DFT results

r²SCAN run on Si: the Si(001) surface with 1 Cl, 1 Ge and 3 Si added, structure 952b91 finished: energy relative to the starting structure = -0.28 eV